First-principles data

Crystal; Symmetry; Functional; Remark; Result
C12H4F4Cl2O2; P-1; r²SCAN+D3(BJ); doubtful; average electron effective mass 2.54 m_0
NbGe2O6; P-31m; MACE-MPA-0 (machine-learned potential); -; formation energy -2.02 eV per atom